First-principles data

| Compound | Symmetry | System | Method | Remark | A_iso(¹⁷⁷Hf) [MHz] | ¹⁷⁷Hf anisotropic hyperfine parameter b (A∥ = a + 2b) [MHz] |
|---|---|---|---|---|---|---|
| monoclinic HfO2 | P21/c | Mn on Hf's site, charge -1, spin 2, about C1 symmetry, nucleus: Hf with 7 O at 2.04 to 2.27 Å, 3.3 Å from the atom with the most spin | HSE06 | hardly checked against measurements for such a metal; the isotropic part lacks core polarization | 2.53 | 0.20 |